DFT results

(001)-oriented monoclinic V₃WCr surface in C2/m, No. 12, thickness t = 17.5 Å | DFT (r2SCAN) | surface energy 3.12 J/m2